{"formula": "H2O2 adsorbed on Ir(111) precovered with 1.9 (MeCp) per nm²", "case": "1.61 nm² cell", "xc": "rev-vdW-DF2", "remark": "this method missed its lab check on clean surfaces; the clean surface's cell may differ in width", "change in adsorption energy from the clean surface (positive if weaker) [eV]": -0.04}
{"formula": "SiH3(NMe2) adsorbed on bare β-Si3N4(10-10)", "case": "coverage 0.76 per nm², reacted: split into SiC2H8N (on N) and H (on Si), 1 Si-H bond opened", "xc": "ωB97M-V//r2SCAN+rVV10", "remark": "not checked against measurements; other products may be lower", "reactive adsorption energy from the gas (negative if exothermic) [eV]": -4.44}
{"formula": "amorphous indium gallium zinc oxide with an atomic ratio of In:Ga:Zn = 3:1:1", "case": "In atom (bonded to 6 O; 3.64 Å from the defect) at an O vacancy holding two H (charge +2; as one H on metal and a hydroxyl; the missing O was bonded to 2 In and 1 Ga; nearest metals Ga at 1.7 Å, In at 2.3 Å, In at 2.9 Å, In at 3.3 Å and Zn at 3.4 Å)", "xc": "r²SCAN", "remark": "such values missed their lab check, which had only other elements; a learned potential made the glass; includes a lasting rearrangement of the glass", "quadrupole coupling C_Q of ¹¹⁵In [MHz]": 82, "field-gradient asymmetry η": 0.68}
{"formula": "a-Ga-Zn-O (cation ratio Ga:Zn = 1:2)", "case": "O atom (bonded to 3 Ga at 1.84 to 1.92 Å), defect-free, quenched sample 7", "xc": "r2SCAN with semicore states", "remark": "such values missed their lab check; a learned potential made the glass", "quadrupole coupling C_Q of ¹⁷O [MHz]": 5.75}
{"formula": "hydroxylated α-Al2O3(0001), with 15.3 bridging OH per nm²", "case": "band of the bend of OH bonded to two Al and Hf (mixed with the bend of OH bonded to two Al; the lower in wavenumber of 2 such; 2 modes per cell) at the reacting site before the step O-H* + (O)2HfCl2* → (O)3HfCl* + HCl (earlier: HfCl4 binds at O-H and loses Cl as HCl, then the grafted group loses Cl as HCl to another O-H), 1.4 nm² cell", "xc": "r2SCAN+rVV10", "remark": "not checked against measurements", "infrared intensity (per cell, field normal to the surface) [km/mol]": 14}
{"formula": "SiC", "sg": "P6_3mc", "case": "Si on C's site at the Si core of the Frank partial of vacancy type, 4H polytype, Burgers vector 1/4[0001], line along ⟨11-20⟩, fault plane (0001), lowest core structure found, one defect per 12.3 Å of line", "xc": "HSE06 on r2SCAN geometries", "remark": "not checked against measurements", "most stable charge state (at the core, Fermi level at mid-gap) [e]": 0.00, "most stable charge state (in the bulk, Fermi level at mid-gap) [e]": 0.00, "transition level above the bulk valence band (+1/0, in the bulk) [eV]": 0.28}
{"formula": "a-In-Zn-O (cation ratio In:Zn = 1:5)", "case": "O atom (bonded to 2 In and 2 Zn; 3.28 Å from the defect) at an O vacancy (charge 0; the missing O was bonded to 2 In and 2 Zn; nearest metals Zn at 1.7 Å, In at 1.9 Å, In at 2.3 Å, Zn at 2.3 Å and Zn at 2.9 Å)", "xc": "HSE06 on r2SCAN geometries", "remark": "such values missed their lab check; a learned potential made the glass; it may ionize in a larger cell", "quadrupole coupling C_Q of ¹⁷O [MHz]": -2.93}
{"formula": "substitutional Pd at a lattice site 2.0 Å below the ferromagnetic Ni(111) surface", "xc": "BEEF-vdW on rescaled rev-vdW-DF2 geometries", "remark": "the same calculation in rev-vdW-DF2 missed its lab check on pure metals", "substitution energy (Pd taken from solid Pd, Ni returned to ferromagnetic solid Ni) [eV]": 0.34, "segregation energy (from the like site 4.0 Å deep, negative if this site is favored) [eV]": 0.06}
{"formula": "clean silicon (111) surface with its 2×2 adatom–rest-atom reconstruction", "case": "C atom (in C5H7O2; bonded to H and 2 C) of reacted acetylacetone (enol) (split into C5H7O2 (on Si) and H (on Si)), coverage 0.65 per nm²", "xc": "r2SCAN ΔSCF on r2SCAN+rVV10 geometries", "remark": "not checked against measurements; the real surface's full reconstruction is left out; other products may be lower", "initial-state part of the C 1s shift (relative to C bonded to H and 2 C in gaseous Hacac) [eV]": 1.86}
{"formula": "reaction CCC* → C2* + C* on Al-terminated D023-ZrAl3(110)", "xc": "r2SCAN+rVV10//rev-vdW-DF2", "remark": "not checked against measurements", "reaction energy (each species adsorbed separately) [eV]": 1.54}
{"formula": "gas-phase ligand exchange Ni(tmeda)Cl2 + Al(CH3)3 → Ni(tmeda)(CH3)Cl + Al(CH3)2Cl", "case": "tmeda: tetramethylethylenediamine", "xc": "collision-limit rate theory on r2SCAN-D4//ωB97X-D3(BJ)", "remark": "not checked against measurements; no saddle was found, and the real rate may be far lower; a ground state's spin is unsure", "log10 of an upper bound on the rate constant in cm³ molecule⁻¹ s⁻¹ (100 °C, high-pressure limit)": -12.3, "log10 of an upper bound on the rate constant in cm³ molecule⁻¹ s⁻¹ (200 °C, high-pressure limit)": -11.5, "log10 of an upper bound on the rate constant in cm³ molecule⁻¹ s⁻¹ (300 °C, high-pressure limit)": -11.0, "log10 of an upper bound on the rate constant in cm³ molecule⁻¹ s⁻¹ (400 °C, high-pressure limit)": -10.6}
{"formula": "CH(ads) → C(ads) + H(ads) on Rh(211) covered with 5.6 C atoms nm⁻²", "case": "1.07 nm² cell", "xc": "optB88-vdW//rev-vdW-DF2", "remark": "the same calculation in rev-vdW-DF2 missed its lab check on clean surfaces' barriers; the layer rearranges into a lower form than its reference; the layer has a lower arrangement that the search missed; the surface itself rearranges; counts from the reactant's rearranged layer", "activation barrier from the adsorbed reactant [eV]": 1.20, "reverse activation barrier from the separately adsorbed products [eV]": 0.69}
{"formula": "Ga2O3 in the amorphous state", "case": "O atom (bonded to 3 Ga; 2.46 Å from the defect) at an O vacancy with one H 2.9 Å away (charge -1; as H on metal; the missing O was bonded to 3 Ga; the metals nearest to the vacant site are Ga at 1.3 Å, Ga at 1.6 Å, Ga at 2.6 Å, Ga at 3.5 Å and Ga at 3.5 Å)", "xc": "LAK on r2SCAN geometries", "remark": "such values missed their lab check; a learned potential made the glass; metals trap two of the electrons", "quadrupole coupling C_Q of ¹⁷O [MHz]": 4.00}
{"formula": "Ti5Si3", "sg": "P63/mcm", "case": "dissolved Fe, rich limits set by the pure elements or spontaneous vacancies, ignoring other compounds", "xc": "r²SCAN", "remark": "this method missed its lab check; this route is in doubt", "equilibrium activation energy of diffusion by Ti vacancies, from its most stable site (Ti-rich) [eV]": 6.06, "equilibrium activation energy of diffusion by Ti vacancies, from its most stable site (Si-rich) [eV]": 4.25}
{"formula": "single-layer H-MoTe2 atop polar single-layer CuGaP2Se6", "case": "√3×√3 on 1×1 cells, rotated by 30°, the polar layer strained to fit, the polar layer's dipole away from H-MoTe2, which lies on its side without the Cu", "xc": "optB86b-vdW", "remark": "not checked against measurements; the polarity is only the starting one, as the polar layer doesn't keep both; sensitive to the choice of valence shells", "interlayer binding energy [meV/Å²]": 24.54, "interlayer spacing between the facing atomic planes [Å]": 3.330}
{"formula": "bare ZrN(100)", "case": "etch step *NH + HF(g) → F (on 1 Zr) + *NH-H (HF splitting its H-F bond; once the site has reacted with 1 HF), 1.36 nm² cell", "xc": "r2SCAN+rVV10", "zero-point correction to the activation barrier (from the adsorbed state) [eV]": -0.01, "zero-point correction to the transition-state energy (relative to the separated reactants) [eV]": 0.03, "zero-point correction to the adsorption energy before reaction [eV]": 0.03, "zero-point correction to the reaction energy (from the separated reactants to the product) [eV]": 0.15}